First-principles data

1. SnSi4C3Ge2 (P3m1): PBE+D3(BJ) (remark: doubtful: it includes the strain energy of another functional's geometry) energy of formation 0.38 eV per atom
2. MnBi₂Se₂Te₂ (R3̄m), freestanding sheet, 1 ML: DFT-LDA (remark: doubtful: it includes the strain energy of another functional's geometry) energy of formation -0.16 eV per atom
3. Zr3TiS8, sheet: DFT (PBEsol) energy of formation -1.49 eV per atom
4. InGa₃Te₂Se₂ (P3m1): PBE+D3(BJ) energy of formation -0.40 eV per atom